DFT results

When the reaction Ru(EtCp)(dmpd) → Ru(dmpd)* + EtCp* (Ru(EtCp)(dmpd) = (2,4-dimethylpentadienyl)(ethylcyclopentadienyl)ruthenium) on bare Mo(110) surface (in-plane cell area 1.12 nm²) is calculated with rev-vdW-DF2//r2SCAN+rVV10 (remark: r2SCAN+rVV10 missed its lab check on barriers; a higher saddle may lie on the way), the transition-state energy referenced to the reactants at infinite separation is -1.68 eV and the max ΔE‡ from a minimum on the path is 2.46 eV.
We ran RPBE//r2SCAN+rVV10 on the etch step (*O)2Si(CH3)2 + HF(g) + HF(g) → (*O)2SiF(CH3) + CH4(g) + HF(g) (HF replacing CH3, with a second HF as the proton's relay) on amorphous SiO₂ slab with 4.1 Si-bound CH₃ groups per nm² of surface (Si site with initial bond lengths Si-O 1.64, 1.65 Å and Si-C 1.84, 1.85 Å, breaking the 1.85 Å bond, 1.45 nm² cell) (remark: not checked against measurements; one patch of a glass that a learned potential made; one site of one small amorphous model) and found that its coadsorption energy E_coads of both reactant molecules (negative = bound) is -0.42 eV and its rxn energy (sep. reactants → sep. products, best site found) is -2.57 eV.
We ran scalar-relativistic r2SCAN on a single gas-phase pair of neutral B and Ni atoms (lowest-energy state found, ratio of the interatomic potential to the unscreened nuclear repulsion) (remark: not checked against measurements) and found that its screening function φ(1.4 Å) is -0.00172.
We ran r2SCAN+rVV10 on wurtzite Al₀.₇₅Sc₀.₂₅N doped with Si (6.25% of cation sites), charge-compensated by cation vacancies (2.08% of cation sites) (no applied stress, one SQS realization with cell contents Al₃₂Sc₁₂Si₃N₄₈) (remark: this method missed its lab check) and found that its ε_∞,⊥ is 4.80 and its ε_∞,∥ is 5.02.